hydroxylated ZnO (wurtzite) (0001), 5.6 bridging OH/nm^2, reaction OH* + tBuOH → OtBu* + H2O (surface group's replacement), 1.08 nm² supercell by ωB97M-V//r2SCAN+rVV10 (remark: not checked against measurements; the polar slab has an unscreened field; the product isn't quite the equation's) => net reaction energy including product desorption, from separated reactants to separated products 0.06 eV, reaction energy to the adsorbed product state, referenced to the separated reactants, before desorption -1.23 eV, energy required to desorb the gaseous product 1.29 eV
SiI3N(CH3)2(ads) → SiI2N(CH3)2(ads) + I(ads) on Ti5Si3(0001) with mixed Si/Ti termination by r2SCAN+rVV10//rev-vdW-DF2 (remark: not checked against measurements; run without spin, with rev-vdW-DF2's change with spin added; the program warned about an electronic state) => energy change of the surface reaction, each species adsorbed on its own -4.07 eV
the reaction CH3CHCH2* → CH2CHCH2* + H* on Al/Rh-terminated RhAl(110) precovered with 5.9 Al(CH3) per nm², 1.01 nm² cell by RPBE//rev-vdW-DF2 (remark: not checked against measurements; the surface itself rearranges; an adsorbed state may be short-lived) => energy change of the surface reaction, each species adsorbed on its own 2.17 eV
reaction Al(N(CH3)2)(Cp)* → Al(Cp)* + N(CH3)2* on Al/Cu-terminated η2-CuAl(001) (axes b < c < a) by rev-vdW-DF2 (remark: this method puts whole depositions too far uphill) => energy change of the surface reaction, each species adsorbed on its own 0.59 eV
reaction Si3H8* → SiH3SiH2SiH2* + H* on Si-terminated tetragonal MoSi2(112) precovered with 3.6 (Cp) per nm², supercell area of 1.65 nm² by RPBE//rev-vdW-DF2 (remark: not checked against measurements; the layer rearranges into a higher form than its reference, and a lower one may exist; the search may have missed a lower arrangement of the layer) => energy change of the surface reaction, each species adsorbed on its own 0.59 eV
Ga2O3 (amorphous), reaction Ga-O + HF → Ga-F + H-O of one molecule with one Ga-O bond, single typical site: bond length 1.9 Å, Ga under attack with 4 O neighbors, departing O with 3 Ga neighbors and angles to the bond of 101° and 137° by r2SCAN on r2SCAN+rVV10 geometries (remark: the same calculation in r2SCAN+rVV10 missed its lab check on reaction energies; a learned potential made the glass; other bonds change too; the search is unsure in glasses with a metal; the molecule falls apart with no barrier; includes a lasting rearrangement of the glass) => product-state energy with the free molecule plus empty glass as the zero of energy (negative = more stable) -0.10 eV
dissociation of adsorbed Zn(C2H5) into adsorbed Zn and C2H5 on the Pt(111) surface by optB88-vdW//rev-vdW-DF2 (remark: this method puts whole depositions too far uphill) => energy change of the surface reaction, each species adsorbed on its own -0.32 eV
step Rh(CH2CHCH2)* + H* ⟶ CH3CHCH2* + Rh* on the Rh(100) slab by rev-vdW-DF2 (remark: this method puts whole depositions too far uphill) => energy change of the surface reaction, each species adsorbed on its own 0.33 eV
the reaction CH3C(CH3)NCH* → CH3C(CH2)NCH* + H* on Ni/Si-terminated NiSi(010) (axes b < a < c) by rev-vdW-DF2 (remark: not checked against measurements) => energy change of the surface reaction, each species adsorbed on its own -0.24 eV
reaction SiH3Cl* → SiH3* + Cl* on Si-terminated IrSi(011) (axes b < a < c) precovered with 5.1 F per nm², supercell area of 1.57 nm² by r2SCAN+rVV10//rev-vdW-DF2 (remark: not checked against measurements; it may split as it lands) => energy change of the surface reaction, each species adsorbed on its own -0.97 eV
loss of one O atom from adsorbed N2O to the Mo(110) surface, leaving N2* and O*, at a CH2CHCHCH2 precoverage of 1.8 per nm², supercell area of 1.12 nm² by optB88-vdW//rev-vdW-DF2 (remark: not checked against measurements; the layer rearranges into a higher form than its reference, and a lower one may exist; an adsorbed state may be short-lived; it may split as it lands; the layer has a lower arrangement that the search missed) => energy change of the surface reaction, each species adsorbed on its own -3.28 eV
cleavage of CH3N* into CH3* + N* on a D0₂₃ ZrAl3(110) slab terminated by Al by optB88-vdW//rev-vdW-DF2 (remark: not checked against measurements) => energy change of the surface reaction, each species adsorbed on its own -0.26 eV